Simulation summary

- F segregated at the Σ3 (112)[1-10] symmetric tilt grain boundary in fcc Cu, one segregated atom for every 0.63 nm² of boundary: DFT-r2SCAN (remark: not checked against measurements) E(solute at its most stable site on either fracture surface) − E(solute on a substitutional site in bulk Cu) -2.79 eV